{"formula": "Cp adsorbed on Rh(111) precovered with 3.0 I per nm²", "case": "1.01 nm² cell", "xc": "rev-vdW-DF2", "minimum bond length from adsorbed-species carbon to surface rhodium [Å]": 2.11, "d_max(C-C) within the adsorbate [Å]": 1.48}
{"formula": "orthorhombic YNiSn", "sg": "Pnma, No. 62", "case": "r2SCAN structure, axes b < a < c", "xc": "r2SCAN with spin–orbit coupling + Boltzmann transport with a constant mean free path", "remark": "the same calculation in r2SCAN missed its lab check; so anisotropic that a polycrystal's value can lie far from the mean", "weak-field ordinary Hall coefficient at 295 K with the magnetic field along the a axis [×10⁻¹⁰ m³/C]": 5.33, "weak-field ordinary Hall coefficient at 295 K with the magnetic field along the b axis [×10⁻¹⁰ m³/C]": -0.333, "initial slope dρ_H/dB of the ordinary Hall resistivity at 295 K for B ∥ c (negative if electron-like) [×10⁻¹⁰ m³/C]": 2.91, "direction-averaged ordinary low-field Hall coefficient R_H at 295 K (negative for electrons) [×10⁻¹⁰ m³/C]": 2.63}
{"formula": "β-Ga2O3", "sg": "C2/m, No. 12", "case": "zirconium at the gallium position, octahedral Ga site, charge +1, no free-carrier scattering, 1e20 defects/cm³, averaged over directions", "xc": "r2SCAN + T-matrix and Boltzmann transport", "remark": "this method missed its lab check on dopants that give free carriers; the defect's scattering is probably a little low; probably a little high, from the phonon mesh", "relative reduction in κ_ph (300 K) [%]": 14, "additional thermal resistivity at 300 K [m K/kW]": 8.7}
{"formula": "Mo3Si", "sg": "Pm-3n", "case": "free-standing 0.67 nm thick (100) film, 5 atomic layers, both faces Mo/Si-terminated, 300 K, current along the less conductive in-plane <100> axis", "xc": "RPBE on rescaled r2SCAN geometries", "remark": "not checked against measurements", "ballistic Landauer conductance per unit width at μ − E_F = -0.2 eV [G₀/nm]": 6.47, "ballistic Landauer conductance per unit width at μ − E_F = -0.1 eV [G₀/nm]": 6.87, "ballistic Landauer conductance per unit width at μ − E_F = +0.1 eV [G₀/nm]": 7.19, "ballistic Landauer conductance per unit width at μ − E_F = +0.2 eV [G₀/nm]": 7.74}
{"formula": "the gas-phase dissociative ionization e⁻ + ZrF3Cl → ZrF2Cl + F⁺ + 2 e⁻", "xc": "r2SCAN-D4//ωB97X-D3(BJ)", "remark": "not checked against measurements", "reaction threshold energy from thermochemistry at 0 K [eV]": 24.17}
{"formula": "amorphous In-Ga mixed oxide with a molar In-to-Ga ratio of 1:2", "case": "Ga atom (bonded to 4 O at 1.82 to 1.87 Å) (the higher in coupling of 2 such), defect-free, quenched sample 2", "xc": "LAK on r2SCAN geometries", "remark": "such values missed their lab check; a learned potential made the glass", "C_Q (e²qQ/h) of ⁷¹Ga [MHz]": 12.7}
{"formula": "gas-phase reaction Pt(CO)3(PEt3) → Pt(CO)3 + PEt3", "xc": "ωB97M-V//PBE0-D3(BJ)", "remark": "not checked against measurements", "bond dissociation enthalpy, ΔH_298 [kJ mol⁻¹]": 119.1, "Gibbs free energy of reaction at 298 K and 1 bar [kJ mol⁻¹]": 66, "Gibbs free energy of reaction at 500 K and 1 bar [kJ mol⁻¹]": 27, "Gibbs free energy of reaction at 700 K and 1 bar [kJ mol⁻¹]": -12}
{"formula": "cubic diamond (C)", "case": "bromine substitutional", "xc": "r2SCAN meta-GGA", "remark": "the spin is unsure", "no. of unpaired e⁻ (charge +3)": 0.0, "no. of unpaired e⁻ (charge +2)": 1, "no. of unpaired e⁻ (charge +1)": 0.0, "no. of unpaired e⁻ (charge 0)": 1, "no. of unpaired e⁻ (charge -1)": 2, "Br site-projected magnetic moment inside the PAW augmentation sphere, defect charge +2 [Bohr magnetons]": 0.14}
{"formula": "hexagonal Ru", "sg": "P6_3/mmc, No. 194", "case": "suspended (11-20)-oriented film, 0.95 nm in thickness,, 7 atomic layers, 300 K, current along [1-100]", "xc": "r2SCAN meta-GGA", "remark": "not checked against measurements; magnetic here, unlike the bulk, perhaps spuriously; functionals differ widely on its moments", "width-normalized ballistic conductance [G₀/nm]": 9.90, "ballistic conductance per unit cross-sectional area [×10¹⁵ S/m²]": 0.809, "Sharvin conductance per unit area relative to the bulk value": 0.576, "CRTA conductivity divided by the bulk value at identical τ": 0.235, "ratio of majority-spin to total ballistic conductance [%]": 56}
{"formula": "hydrolytic cleavage of the silicon–carbon bond in Si(OH)2F-CH2SiH3 (a molecular model for SiC or SiCO) by liquid water", "case": "3 further explicit waters, in pure water, associative path", "xc": "ωB97M-V/C-PCM//B3LYP-D4", "remark": "this method missed its lab check; the change with temperature is unreliable", "log10 of the pseudo-first-order Eyring rate constant per bond in s⁻¹ at 80 °C in pure water": -14.7, "log10 of the pseudo-first-order Eyring rate constant per bond in s⁻¹ at 160 °C in pure water": -11.3}
{"formula": "H-covered In0.5Ga0.5P(001)-2×2", "case": "band of the symmetric P-H stretch of PH2 bonded to P (one mode per cell) at the reacting site after the step PH3(g) + H* → PH2* + H2(g) (at a surface P atom; with one H on each dimer), 1.3 nm² cell", "xc": "rev-vdW-DF2", "remark": "the product may have lower forms", "mean bond distance of the stretching bonds [Å]": 1.434}
{"formula": "single Sb atom on freestanding monolayer 1H-WSe2 with a V_W defect", "xc": "RPBE on r2SCAN+rVV10 geometries", "remark": "not checked against measurements; assumes that the spin changes freely; leaving the opening costs more", "penetration barrier through the sheet from the most stable site [eV]": 2.39}